Simulation summary

| crystal | space group | theory | average volume per atom [Å³/atom] |
|---|---|---|---|
| monoclinic Hg₂MgTe₃ | Cc | TM | 34.2 |